Computed values

gas-phase silylation NbH3Cp2 + Si2H6 → NbH2(SiH3)Cp2 + SiH4 by ωB97X-D3(BJ) -> Nb-H distance (reacting bond in the first reactant) 1.74 Å, Nb-H Mayer bond order (reacting bond in the first reactant) 0.85, Hirshfeld charge on the Nb in the first reactant 0.41 e, Si-Si distance (reacting bond in the second reactant) 2.33 Å, Si-Si Mayer bond order (reacting bond in the second reactant) 0.95, Hirshfeld charge on the Si at the reaction site in the second reactant 0.2 e
homogeneous gas reaction in which NbI5 and SiH(CH3)3 swap ligands to yield NbHI4 and SiI(CH3)3 by ωB97X-D3(BJ) -> Nb-H distance (new bond in the first product) 1.69 Å, Nb-H Mayer bond order (new bond in the first product) 0.92, Hirshfeld charge on the Nb in the first product 0.45 e, Si-I distance (new bond in the second product) 2.45 Å, Si-I Mayer bond order (new bond in the second product) 1.06, Hirshfeld charge on the Si in the second product 0.35 e
homogeneous gas reaction in which NbH2F3 and AlH3 swap ligands to yield NbH3F2 and AlH2F by ωB97X-D3(BJ) -> Nb-H distance (new bond in the first product) 1.71 Å, Nb-H Mayer bond order (new bond in the first product) 0.95, Hirshfeld charge on the Nb in the first product 0.81 e, Al-F distance (new bond in the second product) 1.66 Å, Al-F Mayer bond order (new bond in the second product) 1.08, Hirshfeld charge on the Al in the second product 0.61 e